compound; symmetry; method; result; observed
Y₄PtS₂; Cmcm, No. 63; r2SCAN+rVV10; "D_calc 6.18 g cm⁻³; decomposition energy (negative if stable) 15 meV/atom; atomization energy per atom 5.96 eV atom⁻¹; electronic DOS g(E_F) 0.47 per eV per atom"; -
Y₄ON₃; Pm3̄m, No. 221; r2SCAN; "D_calc 5.97 g cm⁻³; decomposition energy (negative if stable) 14 meV/atom; atomization energy per atom 6.51 eV atom⁻¹; electronic DOS g(E_F) 0.15 per eV per atom"; -
Sn₇Sb₂Te₂; R3̄m, No. 166; PBEsol; "D_calc 6.64 g cm⁻³; decomposition energy (negative if stable) 22 meV/atom; electronic DOS g(E_F) 0.19 per eV per atom"; -
TlBiNiMnO₆; Pc, No. 7; r2SCAN; "D_calc 9.23 g cm⁻³; decomposition energy (negative if stable) 34 meV/atom; atomization energy per atom 4.28 eV atom⁻¹"; -
Sr3Ag10S2F4; I4/mmm; r2SCAN; "D_calc 7.28 g cm⁻³; decomposition energy (negative if stable) 18 meV/atom; electronic DOS g(E_F) 0.16 per eV per atom"; -
PdGeS; P2₁3, No. 198; r2SCAN+rVV10; "D_calc 6.85 g cm⁻³; decomposition energy (negative if stable) 23 meV/atom; atomization energy per atom 4.35 eV atom⁻¹"; -
MnP-type NiSi; Pnma, No. 62; r2SCAN; "D_calc 6.06 g cm⁻³; decomposition energy (negative if stable) -28 meV/atom; atomization energy per atom 5.14 eV atom⁻¹; electronic DOS g(E_F) 0.25 per eV per atom"; density = 5.93 g/cm³
Sc₄MgRu₃; Im3̄m, No. 229; r2SCAN; "D_calc 6.08 g cm⁻³; decomposition energy (negative if stable) 104 meV/atom; atomization energy per atom 4.99 eV atom⁻¹; electronic DOS g(E_F) 0.73 per eV per atom"; -
CoNi₃Be₄; Im3̄m, No. 229; r2SCAN; "D_calc 6.55 g cm⁻³; decomposition energy (negative if stable) -7 meV/atom; atomization energy per atom 4.67 eV atom⁻¹; electronic DOS g(E_F) 0.14 per eV per atom"; -
BiNb₃SbTe₅; Fmm2, No. 42; r2SCAN+rVV10; "D_calc 8.52 g cm⁻³; decomposition energy (negative if stable) 13 meV/atom; atomization energy per atom 4.27 eV atom⁻¹"; -
LaCuGe₃; I4mm, No. 107; r2SCAN; "D_calc 7.09 g cm⁻³; decomposition energy (negative if stable) 102 meV/atom; atomization energy per atom 4.33 eV atom⁻¹; electronic DOS g(E_F) 0.31 per eV per atom"; -
YCF; C2/m; r2SCAN; "D_calc 4.70 g cm⁻³; decomposition energy (negative if stable) 51 meV/atom; atomization energy per atom 6.42 eV atom⁻¹; electronic DOS g(E_F) 0.18 per eV per atom"; -
LiGe; Cmcm, No. 63; r2SCAN; "D_calc 3.88 g cm⁻³; decomposition energy (negative if stable) 58 meV/atom; atomization energy per atom 2.97 eV atom⁻¹; electronic DOS g(E_F) 0.21 per eV per atom"; LiGe (I41/a): density = 3.75 g/cm³
ZnB₂Se₄; I4̄, No. 82; PBEsol; "D_calc 5.25 g cm⁻³; decomposition energy (negative if stable) 34 meV/atom"; -
ordered GaSb₀.₂₅As₀.₇₅; P4̄3m, No. 215; r2SCAN+rVV10; "D_calc 5.42 g cm⁻³; decomposition energy (negative if stable) 29 meV/atom; atomization energy per atom 3.37 eV atom⁻¹"; -
Tb₅S₇; C2/m, No. 12; r2SCAN+rVV10; "D_calc 6.18 g cm⁻³; decomposition energy (negative if stable) 6 meV/atom; electronic DOS g(E_F) 0.11 per eV per atom"; -